Simulation summary

SCAN+rVV10 predicts that Ca1 O6 Pb1 Sn2 (P4/mmm) has an energy of formation of -2.0 eV per atom.
GGA-PBEsol predicts that V6Ga2C (I4/mmm) (-1.5% biaxial strain in the (100) plane) has a volume of 13 Å³ per atom.
TASK predicts that C₁₀H₇N₃ (P-1) (remark: doubtful) has a mean electron mass of 8.54 electron masses.
r2SCAN+D3(BJ)-ATM predicts that K3AsS4 (I-43m) has a mean electron mass of 0.74 electron masses.
r²SCAN predicts that Cu1 Nb1 O3 (C2/m) (under uniaxial strain of +1% in the [001] direction) has a longest distance from Cu to its first shell of neighbours of 1.871 Å and a mean transverse strain of -0.120 %.
HSE12s gives Cu4 Nb1 Ti4 W3 (P-1) (10 GPa) a density of states within about 0.4 eV of the Fermi level of 0.502 states/eV per atom.
PBEsol+SOC predicts that Co9 Cr2 Fe1 N3 (P-3m1) has a net moment of 1.4 μB per atom.
r²SCAN gives Cr2Ni2AgAu3 (Fmmm) a longitudinal speed of sound in a polycrystal of 4.019 km/s, a transverse speed of sound in a polycrystal of 1.896 km/s and an elastic Debye temperature of 257.5 K.